| Crystal | Symmetry | Theory | Remark | me* [m0] |
|---|---|---|---|---|
| MgIn2GeN4 | No. 121 | PBEsol | - | 0.11 |
| Mg2CdHg4S7 | No. 160 | r2SCAN | - | 0.09 |
| CsBrF2 | P63/mmc | r2SCAN | - | 1.26 |
| Sc2Se3 | No. 12 | PBEsol | doubtful | 0.35 |
| Li2HgGeTe4 | I-42m | PBEsol | doubtful | 0.09 |
| K2BeO2 | No. 139 | PBEsol+D3(BJ) | - | 0.49 |
| LiKMoSe4 | No. 82 | PBEsol | - | 1.82 |
| Sn2GeSSe5 | No. 156 | HSE06+D3(BJ) | - | 0.39 |
| LaLu3Te4F4 | No. 44 | r²SCAN+D3(BJ)-ATM | - | 0.29 |
| BeGa2SiN4 | No. 121 | r2SCAN | - | 0.34 |
| Al2Ga4PAs5 | No. 25 | AM05 | - | 0.07 |
| Fr2ZnCdI6 | No. 164 | r2SCAN | - | 0.71 |